Calculated properties

Sc4O4S3 in Amm2; r2SCAN+rVV10; splitting between the lowest and next conduction bands at the conduction band minimum 0.82 eV; smallest energy separation to the next band among states near the valence band maximum 0.81 eV; effective hole mass m_h* along the direction of smallest mass 0.35 m0; highest hole effective mass in any crystal direction 2.30 m0; absolute VBM offset between spin channels 0.00 eV; separation ΔE between the top valence band and the next lower band at the hole band edge 0.92 eV
FeCo5 in Cmmm; r2SCAN; shear modulus μ 79 GPa; E 210 GPa
B2 VTc, (310) facet; r2SCAN; E_surf 3.51 J/m^2
NaCN2H in Pbcm, No. 57, O substitutional on N; the study of a defect in HSE06 (with r2SCAN+rVV10's lattice and size correction); defect acceptor ionization energy E_A − E_V calculated with HSE06 2.28 eV; min(E_T − E_V, E_C − E_T) for the deepest defect level in HSE06 2.28 eV; dopant donor level below the CBM (HSE06) 3.38 eV
PrMgGe in P4/nmm, No. 129, (112) facet; r2SCAN; WF 3.35 eV
rocksaline MgMoN2, (10-14) facet; r2SCAN; E_surf 2.86 J/m^2
SrPd3Cu2 in P6/mmm, No. 191, (10-10) facet; r2SCAN+rVV10; E_surf 1.59 J/m^2
La4PtCu3 in Pm, No. 6; r2SCAN; incompressibility 59 GPa
Ba3IrO5 in Immm, No. 71; r2SCAN; density ρ 7.58 g/cm³; formation energy with respect to competing phases 18 meV atom⁻¹; cohesive energy 5.32 eV per atom
DyTaC2 in R-3m, No. 166; r2SCAN (remark: 4f moments left out); magnetization M 0.00 Bohr magnetons per atom
Sr6ZrO8 in Fm-3m, No. 225; the study of doping limits (r2SCAN, against HSE06's band edges); E_C − E_F at the n-type doping limit -0.06 eV; E_pin(p-type) − E_VBM 1.63 eV
Gd2PdAl3 in P21/m, No. 11, (013) facet; r2SCAN; E_surf 1.32 J/m^2
Cu3O2(BO3) in P21/c, No. 14, (10-1) facet; r2SCAN; energy of chlorine adsorption with the regularized-restored SCAN (r²SCAN) functional -0.75 eV
V3Si2O8 in P21/c, No. 14, ion: Cu, by: interstitial, directions: 1; a learned potential (on structures that it relaxed and DFT didn't); MLIP migration barrier of interstitial Cu along the lowest-energy path 3.434 eV
AlPO4 in P21; LDA; shear modulus μ 17 GPa; E 36 GPa [measured: AlPO4 (α-quartz type, P3121): shear modulus 33.02 GPa (298 K, Hill average from single-crystal constants, ultrasonic pulse)]
Ag2Al2SeS3 in C2, No. 5; DD-r2SCANH with spin-orbit coupling; theoretical energy gap 3.50 eV